Calculated properties

formula  symmetry  theory  result
WRh₅Ga₄  P4/mmm  r²SCAN  density of states at the Fermi level with spin-orbit coupling 0.38 per eV per atom
Ni₅PtZn₆  Cmmm  r²SCAN  density of states at the Fermi level with spin-orbit coupling 0.27 per eV per atom; cohesive energy including spin-orbit coupling 3.37 eV per atom